a-InGaZnO (In:Ga:Zn = 1:3:2), O atom (neighbours Ga at 1.94 Å (which has 4 O), Ga at 1.94 Å (4 O), Zn at 2.11 Å (4 O), In at 2.24 Å (5 O); 3.72 Å from the defect) at an O vacancy (charge +2; the missing O was bonded to 2 In, 1 Ga and 1 Zn; nearest metals Ga at 2.1 Å, In at 2.3 Å, Zn at 2.5 Å, In at 2.7 Å and Ga at 3.6 Å) by HSE06 on r2SCAN geometries (remark: such values missed their lab check; a learned potential made the glass; includes a lasting rearrangement of the glass) => ¹⁷O quadrupole coupling constant (C_Q) -2.46 MHz, quadrupolar asymmetry parameter ηQ 0.54
a-InGaZnO (In:Ga:Zn = 3:1:2), O atom (bonded to 2 In and 2 Zn; 2.72 Å from the defect) at an O vacancy holding one H (charge -1; as H on metal; the missing O was bonded to 4 In; nearest metals In at 1.9 Å, In at 2.0 Å, In at 2.3 Å, In at 2.3 Å and Ga at 3.5 Å) by LAK on r2SCAN geometries (remark: such values missed their lab check; a learned potential made the glass; metals trap two of the electrons, and in HSE06 such forms are almost never as stable as charge +1) => ¹⁷O quadrupole coupling constant (C_Q) -2.82 MHz
amorphous InGaZnO₄ with a low mass density of 5.53 g cm⁻³, O atom (bonded to 1 Ga and 2 Zn; to 1 Ga and 3 Zn without the defect; 2.85 Å from the defect) at an O vacancy (charge 0; the missing O was bonded to 1 Ga and 3 Zn; nearest metals Zn at 1.7 Å, Ga at 1.8 Å, Zn at 2.2 Å, Zn at 3.3 Å and Zn at 3.5 Å) by LAK on r2SCAN geometries (remark: such values missed their lab check; a learned potential made the glass) => ¹⁷O quadrupole coupling constant (C_Q) 4.03 MHz
a-InGaZnO (In:Ga:Zn = 2:1:2), O atom (bonded to 3 In; 3.05 Å from the defect) at interstitial H (charge -1; as H on metal; nearest metals Zn at 1.6 Å, In at 2.0 Å, Zn at 2.8 Å, Zn at 3.5 Å and Zn at 3.6 Å) by LAK on r2SCAN geometries (remark: such values missed their lab check; a learned potential made the glass; usually not the lowest form at this charge) => ¹⁷O quadrupole coupling constant (C_Q) 4.12 MHz
a-InGaZnO (In:Ga:Zn = 2:3:1), O atom (bonded to 2 Ga and 1 Zn at 1.83 to 1.98 Å), defect-free, quenched sample 2 by HSE06 on r2SCAN geometries (remark: such values missed their lab check; a learned potential made the glass) => ¹⁷O quadrupole coupling constant (C_Q) 5.30 MHz
a-InGaZnO (In:Ga:Zn = 1:2:1), O atom (bonded to 2 In and 1 Ga at 1.84 to 2.26 Å), defect-free, quenched sample 2 by r²SCAN (remark: such values missed their lab check; a learned potential made the glass; the sign means little, as η is near 1) => ¹⁷O quadrupole coupling constant (C_Q) -3.92 MHz, quadrupolar asymmetry parameter ηQ 0.98
Ga₂O₃ in the amorphous phase, O atom (bonded to 3 Ga at 1.85 to 1.91 Å) (the higher in coupling of 2 such), defect-free, quenched sample 1 by LAK on r2SCAN geometries (remark: such values missed their lab check; a learned potential made the glass) => ¹⁷O quadrupole coupling constant (C_Q) 5.31 MHz
amorphous indium gallium oxide with an atomic In:Ga ratio of 1:1, O atom (neighbours Ga at 1.84 Å (which has 4 O), Ga at 1.92 Å (4 O), In at 2.25 Å (6 O); 2.44 Å from the defect) at interstitial H (charge -1; as H on metal; nearest metals Ga at 1.6 Å, Ga at 2.5 Å, Ga at 2.5 Å, In at 2.9 Å and Ga at 3.2 Å) by r²SCAN (remark: such values missed their lab check; a learned potential made the glass; usually not the lowest form at this charge) => ¹⁷O quadrupole coupling constant (C_Q) 3.68 MHz, quadrupolar asymmetry parameter ηQ 0.57
amorphous gallium zinc oxide with an atomic Ga:Zn ratio of 1:2, O atom (bonded to 1 Ga and 2 Zn; to 1 Ga and 3 Zn without the defect; 3.48 Å from the defect) at an O vacancy (charge +2; the missing O was bonded to 1 Ga and 2 Zn; nearest metals Zn at 2.5 Å, Zn at 2.5 Å, Ga at 2.9 Å, Ga at 3.1 Å and Ga at 3.4 Å) by HSE06 on r2SCAN geometries (remark: such values missed their lab check; a learned potential made the glass; includes a lasting rearrangement of the glass) => ¹⁷O quadrupole coupling constant (C_Q) 3.41 MHz
amorphous In-Ga-Zn oxide (In:Ga:Zn = 5:1:3), O atom (bonded to 1 In, 1 Ga and 2 Zn; 3.00 Å from the defect) at an O vacancy holding two H (charge +2; as one H on metal and a hydroxyl; the missing O was bonded to 2 In and 1 Zn; nearest metals In at 2.0 Å, In at 2.1 Å, Zn at 2.3 Å, In at 3.2 Å and Zn at 3.3 Å) by r²SCAN (remark: such values missed their lab check; a learned potential made the glass) => ¹⁷O quadrupole coupling constant (C_Q) -1.85 MHz, quadrupolar asymmetry parameter ηQ 0.50
amorphous In-Ga-Zn oxide (In:Ga:Zn = 1:3:6), O atom (bonded to 4 Zn; 3.07 Å from the defect) at an O vacancy holding one H (charge -1; as H on metal; the missing O was bonded to 1 Ga and 3 Zn; nearest metals Zn at 1.4 Å, Zn at 1.4 Å, Zn at 1.6 Å, Zn at 3.4 Å and Zn at 3.4 Å) by HSE06 on r2SCAN geometries (remark: such values missed their lab check; a learned potential made the glass; metals trap two of the electrons, and in HSE06 such forms are almost never as stable as charge +1; the sign means little, as η is near 1) => ¹⁷O quadrupole coupling constant (C_Q) 2.19 MHz
amorphous indium zinc oxide with an atomic In:Zn ratio of 1:1, O atom (neighbours In at 2.06 Å (which has 5 O), In at 2.14 Å (5 O), In at 2.19 Å (6 O); 3.16 Å from the defect) at an O vacancy (charge 0; the missing O was bonded to 3 In and 1 Zn; nearest metals In at 2.0 Å, In at 2.4 Å, Zn at 2.6 Å, In at 2.8 Å and Zn at 3.4 Å) by r²SCAN (remark: such values missed their lab check; a learned potential made the glass) => ¹⁷O quadrupole coupling constant (C_Q) 2.99 MHz, quadrupolar asymmetry parameter ηQ 0.34